| compound | space group | theory | bulk modulus B [GPa] |
|---|---|---|---|
| SrBi2O2F4 | I4/mmm | r2SCAN+rVV10 | 110 |